Ga3C (space group R-3m), at the lattice parameters of Al3C / BEEF-vdW / density of states within about 0.2 eV of the Fermi level: 0.323 states/eV per atom / mean Fermi velocity: 8.727 10⁵ m/s
V2Se (space group P4/nmm) / r²SCAN+D3(BJ) / density of states within about 0.2 eV of the Fermi level: 0.736 states/eV per atom
YCr2GeSi (space group I4mm) / rMS-RPBEl (remark: not the ground state) / density of states within about 0.2 eV of the Fermi level: 0.826 states/eV per atom / spin polarisation near the Fermi level: 11.91 % / largest spin moment on one atom: 1.405 μB
Ti4PtCu (space group P4/mmm), at the lattice parameters of Ti4PtAg / GGA-PBEsol / density of states within about 0.2 eV of the Fermi level: 0.728 states/eV per atom
Hf3PtAl3Si2 (space group P-62m) / GGA-PBEsol / density of states within about 0.2 eV of the Fermi level: 0.746 states/eV per atom / shear modulus (Hill average): 52.17 GPa / Young's modulus (Hill average): 139.9 GPa / elastic constant C11: 187.2 GPa / elastic constant C12: 113.6 GPa / elastic constant C13: 126.9 GPa
SrAg2InGe (space group Imm2) / GGA-PBEsol / density of states within about 0.2 eV of the Fermi level: 0.415 states/eV per atom / shear modulus (Hill average): 25.41 GPa / Young's modulus (Hill average): 67.30 GPa / Poisson's ratio (Hill average): 0.324 / longitudinal speed of sound in a polycrystal: 3.679 km/s / transverse speed of sound in a polycrystal: 1.877 km/s
Hf2TaN3 (space group Immm) / r²SCAN / density of states within about 0.2 eV of the Fermi level: 0.291 states/eV per atom
Hf3FeRh2 (space group P4/mmm) / r²SCAN / density of states within about 0.2 eV of the Fermi level: 0.651 states/eV per atom / spin polarisation near the Fermi level: 21.72 % / largest spin moment on one atom: 1.664 μB
Hf3TiIn (space group Imm2), under uniaxial strain of +3% in the [100] direction, other dimensions fixed / r²SCAN / density of states within about 0.2 eV of the Fermi level: 0.900 states/eV per atom / energy relative to the unstrained cell: 8.713 meV/atom / uniaxial stress, positive in tension: 4.356 GPa
ruthenium diboride (RuB2) (space group Pmmn), under biaxial strain of -1% in the (100) plane / vdW-DF3-opt1 / density of states within about 0.2 eV of the Fermi level: 0.227 states/eV per atom / energy relative to the unstrained cell: 3.901 meV/atom / mean in-plane stress, positive in tension: -6.670 GPa
LaNb2Ru3 (space group P4/mmm) / LDA (VWN) / density of states within about 0.2 eV of the Fermi level: 0.688 states/eV per atom
Mn2CoGa (space group F-43m), +3.6% biaxial strain in (001), no Poisson relaxation / r²SCAN / density of states within about 0.2 eV of the Fermi level: 0.625 states/eV per atom / mean Fermi velocity: 3.409 10⁵ m/s / spin polarisation near the Fermi level: -29.81 % / largest spin moment on one atom: 3.760 μB / energy relative to the unstrained cell: 30.62 meV/atom / mean in-plane stress, positive in tension: 9.122 GPa
NbRuMo (space group P3m1) / LDA / density of states within about 0.2 eV of the Fermi level: 1.202 states/eV per atom / mean Fermi velocity: 3.894 10⁵ m/s
TiTa2Mo3 (space group Cmm2) / GGA-PBEsol / density of states within about 0.2 eV of the Fermi level: 1.017 states/eV per atom / shear modulus (Hill average): 73.73 GPa / Young's modulus (Hill average): 198.6 GPa / Drude plasma energy (mean over directions): 6.109 eV / resistivity times mean free path, ρλ (mean over directions): 7.044 10⁻¹⁶ Ω m² / Poisson's ratio (Hill average): 0.347
Cd5Cu (space group P4/mmm) / GGA-PBEsol / density of states within about 0.2 eV of the Fermi level: 0.365 states/eV per atom
cobalt monoboride (CoB) (space group Pnma), under biaxial strain of +3% in the (010) plane / GGA-PBEsol / density of states within about 0.2 eV of the Fermi level: 0.315 states/eV per atom / energy relative to the unstrained cell: 20.28 meV/atom / mean in-plane stress, positive in tension: 13.54 GPa
NiAg3In2 (space group P-3m1) / HSE / density of states within about 0.2 eV of the Fermi level: 0.266 states/eV per atom
BaAuSn (space group P63/mmc), -0.75% biaxial strain in the (11-20) plane / PBEsol+D3(BJ) / density of states within about 0.2 eV of the Fermi level: 1.048 states/eV per atom
HfRh2Cu (space group P4/mmm) / GGA-PBEsol / density of states within about 0.2 eV of the Fermi level: 0.881 states/eV per atom / mean Fermi velocity: 2.853 10⁵ m/s / shear modulus (Hill average): 93.88 GPa / Young's modulus (Hill average): 245.8 GPa / elastic constant C11: 306.0 GPa / elastic constant C12: 146.7 GPa
NbW (space group Fd-3m), under uniaxial strain of -3% in the [001] direction, other dimensions fixed / WC / density of states within about 0.2 eV of the Fermi level: 0.606 states/eV per atom / mean Fermi velocity: 7.756 10⁵ m/s
Hf3C (space group Immm), on the lattice of Ti3C / HSEsol / density of states within about 0.2 eV of the Fermi level: 0.619 states/eV per atom / mean Fermi velocity: 3.888 10⁵ m/s
V5Ge (space group Cmmm), at the lattice parameters of V5Sn / GGA-PBEsol / density of states within about 0.2 eV of the Fermi level: 0.987 states/eV per atom
In3AlPSb3 (space group R3m), on the lattice of Ga3AlPSb3 / r²SCAN+D3(BJ)-ATM / density of states within about 0.2 eV of the Fermi level: 0.021 states/eV per atom
ordered Mg0.25Cd0.75Te (space group C2/m) / r²SCAN (remark: doubtful: the cells may differ in a second way, such as a distortion that only some of them made, so their differences needn't come from the stated change) / density of states within about 0.2 eV of the Fermi level: 0.103 states/eV per atom